Simulation summary

Formula  Space group  Method  Remark  E_form [eV atom⁻¹]
Al2 Ga2 N3 Sb1  Cmm2  MS-PBEl  doubtful: it includes the strain energy of another functional's geometry  -0.14
TaAuCuZn  F-43m  rMS-RPBEl  -  0.02